{"formula": "reaction HfBr* → Hf* + Br* on the Hf/N-terminated HfN(100) surface", "xc": "r²SCAN+rVV10//rev-vdW-DF2", "remark": "the same calculation in rev-vdW-DF2 missed its lab check", "activation energy from the adsorbed reactant [eV]": 0.65}
{"formula": "the reaction Ru(EtCp)2* → Ru(cyclo[C(CHCH3)CHCHCHCH])(EtCp)* + H* on Ru(0001) precovered with 7.5 CO per nm²", "case": "1.59 nm² cell", "xc": "RPBE//rev-vdW-DF2", "remark": "the reactant is unbound in this method, so this means little", "activation energy from the adsorbed reactant [eV]": 0.88}
{"formula": "the reaction RhCl(CO)2* → RhCl(CO)* + CO* on Rh(211) precovered with 7.5 CH3 per nm²", "case": "1.07 nm² cell", "xc": "RPBE//rev-vdW-DF2", "remark": "the layer rearranges into a higher form than its reference, and a lower one may exist; the reactant is unbound in this method, so this means little", "activation energy from the adsorbed reactant [eV]": 0.51}
{"formula": "the reaction SiCl4* → SiCl3* + Cl* on Ru/Si-terminated CsCl-type RuSi(110) precovered with 14.4 Si per nm²", "case": "0.97 nm² cell", "xc": "r²SCAN+rVV10//rev-vdW-DF2", "remark": "the same calculation in rev-vdW-DF2 missed its lab check on clean surfaces' barriers; DFT didn't follow the whole path", "activation energy from the adsorbed reactant [eV]": 1.11, "transition-state energy relative to the gas-phase reactant [eV]": 0.66}
{"formula": "fragmentation of surface-bound Ru(cyclo[C(CH2CH2)CHCHCHCH]) into Ru and cyclo[C(CH2CH2)CHCHCHCH] adsorbates on the (110) face of RuAl (Al/Ru-terminated)", "xc": "optB88-vdW//rev-vdW-DF2", "remark": "the same calculation in rev-vdW-DF2 missed its lab check; the saddle has no imaginary mode on a rigid slab; a much lower path may exist; DFT didn't follow the whole path", "activation energy from the adsorbed reactant [eV]": 1.33}
{"formula": "reaction SiH3N(CH3)2* → N(CH3)2* + SiH3* on Si-terminated CoSi2(111) precovered with 4.0 (Cp) per nm²", "case": "lateral cell area: 1.49 nm²", "xc": "RPBE//rev-vdW-DF2", "remark": "an adsorbed state may be short-lived; the layer has a lower arrangement that the search missed; the barrier may be too high, as the path starts above the reactants' lowest state; the barrier may be too low, as DFT didn't follow the whole path; the reactant is unbound in this method, so this means little", "activation energy from the adsorbed reactant [eV]": 2.79}
{"formula": "the reaction MoO2Br2* → MoO2Br* + Br* on Si-terminated tetragonal MoSi2(112) precovered with 4.0 N(CH3)2 per nm²", "case": "1.24 nm² cell", "xc": "optB88-vdW//rev-vdW-DF2", "remark": "the same calculation in rev-vdW-DF2 missed its lab check on clean surfaces' barriers; the surface itself rearranges; the saddle has no imaginary mode on a rigid slab", "activation energy from the adsorbed reactant [eV]": 0.24}
{"formula": "CHCOH(a) → CCOH(a) + H(a) on the Ir(100) facet", "xc": "rev-vdW-DF2", "remark": "this method missed its lab check", "activation energy from the adsorbed reactant [eV]": 1.11, "transition-state energy relative to the gas-phase reactant [eV]": -3.28}
{"formula": "splitting of surface-bound PtI into adsorbed platinum and iodine atoms on Pt(111)", "xc": "r²SCAN+rVV10//rev-vdW-DF2", "remark": "the same calculation in rev-vdW-DF2 missed its lab check", "activation energy from the adsorbed reactant [eV]": 0.36}
{"formula": "the reaction Co(iPr-amd)2* → Co(CH3CH(CH3)NC(CH3)NC(CH3)CH3)(iPr-amd)* + H* on Co/Si-terminated CoSi(100) precovered with 14.1 Si per nm²", "case": "1.56 nm² cell, iPr-amd: N,N'-diisopropylacetamidinate", "xc": "optB88-vdW//rev-vdW-DF2", "remark": "the same calculation in rev-vdW-DF2 missed its lab check on clean surfaces' barriers; the surface itself rearranges; DFT didn't follow the whole path", "activation energy from the adsorbed reactant [eV]": 1.30, "transition-state energy relative to the gas-phase reactant [eV]": -1.27}
{"formula": "the reaction N(CH3)2* → CH3NCH2* + H* on Ni/Si-terminated NiSi(010) (axes b < a < c)", "xc": "rev-vdW-DF2", "remark": "this method missed its lab check; the barrier may be too low, as DFT didn't follow the whole path", "activation energy from the adsorbed reactant [eV]": 0.71}
{"formula": "elementary step H2* → 2H* on Mo(110) with an I precoverage of 6.2 × 10¹⁴ atoms/cm²", "case": "lateral cell area: 1.12 nm²", "xc": "RPBE//rev-vdW-DF2", "remark": "the reactant is unbound in this method, so this means little", "activation energy from the adsorbed reactant [eV]": 0.08}